DFT results

r²SCAN gives the C(O) defect in cubic In2O3 (charge -1, 1 unpaired electron) a minimum carbon–indium separation r_min of 2.12 Å, a bond-stretching force constant k between C and its nearest In neighbor of 11.2 eV/Å², a separation of carbon from its 2nd nearest neighbouring indium atom of 2.16 Å, a radial C–In force constant k_r (2nd closest neighbouring In atom) of 9.3 eV/Å², a separation between carbon and its 3rd closest neighbouring indium atom of 2.17 Å and a k_stretch(C–In) for the 3rd nearest In of 8.7 eV/Å². r²SCAN gives C on As's site in zinc-blende InAs in F-43m (charge -1) a d(C–In) for the 4 closest In atoms of 2.25 Å.